Simulation summary

Q: What does TASK give for In substituting for Hf near the a-HfO2/a-In3GaZn2O8 interface (at a depth of 5.6 Å in amorphous HfO2 from interface 2, 6-fold coordinated by O) (remark: one site in one model; a metastable level in HSE06; the same calculation in HSE06 missed its lab check)?
A: The E(0/-1) − EV, with EV of amorphous In3GaZn2O8 is 0.15 eV.

Task: estimate the HISS result for N on O's site near the interface of amorphous Al2O3 on amorphous In3GaZn2O8 (0.2 Å into the amorphous Al2O3 from interface 1, at a site bonded to 3 Al) (remark: one site in one model; a metastable level in HSE06; the same calculation in HSE06 missed its lab check).
Answer: E(+1/0) − EV, with EV of amorphous In3GaZn2O8 1.93 eV and E(0/-1) − EV, with EV of amorphous In3GaZn2O8 2.09 eV